crystal & space group & method & remark & highest Γ-point phonon frequency [cm⁻¹] \\
\hline
La2AgSb2O & C2/m & SevenNet-0 (machine-learned potential) & without LO-TO splitting & 340 \\
SnC2N4 & #224 & DFT (PBEsol) & without LO-TO splitting & 2389 \\